Simulation summary

Crystal & Space group & System & Theory & Result \\
\hline
AsCaLaTe & #160 & with the lattice vectors of CaLaAsSe & DD-RSH-CAM+SOC & calculated direct gap E$_{g}$,dir 1.667 eV \\
Au$_{3}$Nb & #123 & - & GGA-PBEsol & Debye temperature derived from elastic moduli 222.1 K \\
BePb$_{4}$S$_{5}$ & #166 & - & MACE-MPA-0 (machine-learned potential) & heat of formation -0.39 eV/atom \\
AgAuC$_{2}$Ir$_{2}$Y$_{4}$ & #139 & - & PET-OMat-S (machine-learned potential) & cell volume per atom 19.5 A^3/atom \\